First-principles data

[DFT (r2SCAN)] SrZnSn (#194): average Bader charge of Sr = 1.41 e, average Bader charge of Zn = -0.24 e, average Bader charge of Sn = -1.16 e
[DFT (r2SCAN)] ZrPd2Si2 (#36): average Bader charge of Zr = 1.64 e, average Bader charge of Pd = -0.87 e, average Bader charge of Si = 0.05 e
[DFT (r2SCAN)] HfNi5 (#216): average Bader charge of Hf = 1.73 e, average Bader charge of Ni = -0.35 e
[DFT (r2SCAN)] Sr2TiRuO6 (#87): average Bader charge of Sr = 1.63 e, average Bader charge of Ti = 2.28 e, average Bader charge of Ru = 1.89 e, average Bader charge of O = -1.24 e
[DFT (r2SCAN)] ScRu (#74): average Bader charge of Sc = 1.43 e, average Bader charge of Ru = -1.43 e
[DFT (r2SCAN)] U2Mo (Fmmm): average Bader charge of U = 0.20 e, average Bader charge of Mo = -0.39 e
[DFT (r2SCAN)] Ti3Nb2Ga2 (#166): average Bader charge of Ti = 1.04 e, average Bader charge of Nb = -0.27 e, average Bader charge of Ga = -1.29 e
[DFT (r2SCAN)] Ti2Mo4Si5 (Ibam): average Bader charge of Ti = 1.37 e, average Bader charge of Mo = 0.11 e, average Bader charge of Si = -0.64 e
[DFT (r2SCAN)] Zn3V2TeO10 (#14): average Bader charge of Zn = 1.42 e, average Bader charge of V = 2.28 e, average Bader charge of Te = 2.43 e, average Bader charge of O = -1.13 e
[DFT (r2SCAN)] Ni2RhZn3 (#65): average Bader charge of Ni = -0.19 e, average Bader charge of Rh = -0.58 e, average Bader charge of Zn = 0.32 e
[r2SCAN+rVV10] CsRbGa2Br8 (R-3): average Bader charge of Cs = 0.87 e, average Bader charge of Rb = 0.87 e, average Bader charge of Ga = 1.41 e, average Bader charge of Br = -0.57 e
[DFT (r2SCAN)] YPd3AuB (#191): average Bader charge of Y = 1.84 e, average Bader charge of Pd = -0.43 e, average Bader charge of Au = -0.68 e, average Bader charge of B = 0.13 e
[DFT (r2SCAN)] CaMgAg6 (#25): average Bader charge of Ca = 1.37 e, average Bader charge of Mg = 1.57 e, average Bader charge of Ag = -0.49 e
[r2SCAN+rVV10] C13H16O3Si (#9): average Bader charge of H = 0.05 e, average Bader charge of Si = 2.90 e, average Bader charge of C = -0.01 e, average Bader charge of O = -1.17 e
[DFT (r2SCAN)] ScAg4Zn5 (P4/mmm): average Bader charge of Sc = 1.39 e, average Bader charge of Ag = -0.32 e, average Bader charge of Zn = -0.02 e
[r2SCAN+rVV10] NaRhCl4 (#15): average Bader charge of Na = 0.88 e, average Bader charge of Rh = 1.02 e, average Bader charge of Cl = -0.48 e